First-principles data

Task: estimate the WC result for MnNiGe (space group P63/mmc) (spins parallel).
Answer: largest spin moment on one atom 2.777 μB

Q: What does HSE06 give for BiTl2FeO6 (space group P1) (spins 120° spiral)?
A: The largest spin moment on one atom is 4.003 μB and the energy relative to the parallel start is -9.913 meV per Fe atom.

Q: What does PBEsol give for TiTa₄Fe₅ (space group No. 123) (-1.2% biaxial strain parallel to (001))?
A: The largest spin moment on one atom is 1.062 μB and the mean in-plane stress, positive in tension is -4.057 GPa.

Task: estimate the HSE06 result for Tl₂RhF₆ (space group No. 225) (uniaxial [110] strain of -1%).
Answer: largest spin moment on one atom 0.764 μB

Q: What does r2SCAN give for Ni₂CoGaO₆ (space group No. 146)?
A: The largest spin moment on one atom is 1.442 μB.

Q: What does PBEsol give for Na₂Mn₃Cl₈ (space group No. 166) (two-up, one-down spin sequence)?
A: The largest spin moment on one atom is 4.310 μB and the energy relative to the parallel start is -13.89 meV per Mn atom.

Task: estimate the HSE06+D3(BJ) result for C₂₆H₁₂Br₄FeO₂S₁₂ (space group No. 15) (-2% biaxial strain parallel to (001)).
Answer: largest spin moment on one atom 3.986 μB

Q: What does PBEsol+U give for NaCoRhF₆ (space group No. 149)?
A: The largest spin moment on one atom is 2.716 μB.